Calculated properties

* Si(100)-(2×1), with one H on each dimer atom, surface Si atom (bonded to 3 Si, and to In of the adsorbate; 1.2 Å below the adsorbate-free surface's top heavy atom; one of 2 alike) beside reacted InMe3 (split into CH3In (on Si) and 2 × CH3 (on Si)), coverage 0.85 per nm²: r2SCAN on r2SCAN+rVV10 geometries (remark: other products may be lower) Bader charge of Si (ground state) -0.12 e, Bader charge of Si (with the core hole, counting its charge) -1.36 e
* low quartz (SiO2), sulfur-fluorine pair (S_{O}–F_{i}), charge -1, atom: Si with 3 O at 1.63 to 1.65 Å, 1 F at 1.68 Å and 1 S at 2.30 Å, 1.7 Å from the defect: r2SCAN Bader charge of Si (ground state) 3.19 e, change in the Bader charge of Si (from the perfect crystal) -0.04 e